bare (100)-oriented silicon surface with asymmetric dimers in a primitive (2×2) pattern, Ta atom (in C12H29N3Ta; bonded to 3 N, and to Si of the surface) of reacted Ta(NtBu)(NEt2)3 (split into C12H29N3Ta (on Si) and C4H10N (on Si)), coverage 0.42 per nm²
functional: r²SCAN ΔSCF on r²SCAN+rVV10 geometries
remark: not checked against measurements; other products may be lower; less sure for a transition metal in a compound
initial-state part of the Ta 4f7/2 shift (relative to Ta bonded to 4 N in gaseous Ta(NtBu)(NEt2)3): 2.77 eV